First-principles data

Task: estimate the r2SCAN result for Tl3AsSe4 (space group I-43m).
Answer: density ρ 6.73 g/cm³, decomposition energy ΔEd (compound minus competing phases) 37 meV/atom and cohesive energy Ec 2.72 eV atom⁻¹

Task: estimate the r2SCAN result for KH3F4 (space group R3).
Answer: theoretical band-gap energy 7.95 eV

Q: What does r²SCAN+rVV10 give for potassium hexafluoroaurate (space group R-3m)?
A: The ΔHf is -1.72 eV atom⁻¹.

Q: What does PBE give for the (0001) surface of Ca2Y3Pb3 (space group P63/mcm)?
A: The E_surf is 0.66 J/m^2.

Q: What does r2SCAN give for NaB2AsO6 (space group R-3)?
A: The ΔHf is -2.08 eV atom⁻¹.

Q: What does HSE06 give for complex of scandium and an adjacent fourfold-coordinated vacancy in HfO2 with Δμ(O) set to −1 eV?
A: The trap depth of the first electron is 2.09 eV, the lattice relaxation energy for the first electron is 1.26 eV and the effective electron correlation energy U is 0.435 eV.

Task: estimate the PBEsol result for Lu3InSe6 (space group R-3).
Answer: volume 26.1 A^3/atom

Task: estimate the LDA (charged gate) result for H|Ge2Si1|H at −0.5% strain with 5×10¹² electrons per cm².
Answer: Stark shift of the band gap 23 meV, applied gate voltage 1.18 V and capacitance-equivalent thickness (CET) 1.94 nm